First-principles data

Compound & System & Functional & Ionization energy [eV] \\
\hline
SnHf3S8 & 2D sheet, constrained to the SnPt3S8 lattice & PBEsol & 6.31 \\
SnGeSb4Se8 & 2D sheet & HSE03 & 5.32 \\